Computed values

Formula; System; Functional; avg. d(Ge–O_phosphoryl) [Å]; Mean Ge–OH bond distance [Å]; Average Ge–OH₂ bond length [Å]; Total number of HBs donated to the outer solvating waters; Number of solute–outer water hydrogen bonds with the solute as acceptor
aqueous-phase [Ge(H2PO4)2(OH)3(H2O)]−; "octahedral, singlet, ligand bound by 2 phosphoryl O, protonated at phosphoryl O ×4; ligand, in any protonation state: phosphate"; B3LYP-D4/C-PCM with 12 explicit outer waters; 1.926; 1.867; 2.029; 6; 8